Computed values

GLLB-SC predicts that Al2S3 in Imm2 has a hole conductivity effective mass (directional harmonic mean) of 1.205 m₀.
OFR2 gives BaPbO2 in P4/mmm a hole conductivity effective mass (directional harmonic mean) of 0.169 m₀.
PBEsol gives HgTl2PbBr4 in C2/m, #12 a hole conductivity effective mass (directional harmonic mean) of 0.447 m₀.
r2SCAN+D3(BJ)-ATM gives C16H4Cl4N4 in P-1 (remark: doubtful) a hole conductivity effective mass (directional harmonic mean) of 1.310 m₀.